Simulation summary

compound & case & functional & remark & net Bader charge of the silicon atom in the ground state [e] & Bader atomic charge q(Si) in the core-hole final state, hole charge counted [e] \\
\hline
clean NiSi(010) slab (Miller indices referred to the Pnma cell with b shortest) & surface Si atom (bonded to 4 Ni and Si, and to O of the adsorbate; level with the adsorbate-free surface's top heavy atom) beside intact adsorbed dicobalt hexacarbonyl tert-butylacetylene, coverage 0.44 × 10¹⁴ cm⁻² & r²SCAN on r²SCAN+rVV10 geometries & the thin slab distorts; the surface is metastable, as it has a lower form; partly dissociated, with a bond stretched by over 18%; a bond of the surface opens & 1.05 & 0.33 \\
OSiMe3- and OH-terminated amorphous SiO2 (2.1 and 2.1 per nm², respectively) & surface Si atom (bonded to O and 2 C, and to O of the adsorbate; 1.7 Å below the adsorbate-free surface's top heavy atom) beside reacted acetylacetone (enol) (turned into C6H11O2 (with CH3 from the slab, on Si)), coverage 0.69 × 10¹⁴ cm⁻² & r²SCAN on r²SCAN+rVV10 geometries & one small patch, and a learned potential made the glass; the surface is metastable, as it has a lower form; other products may be lower & 3.00 & 2.58 \\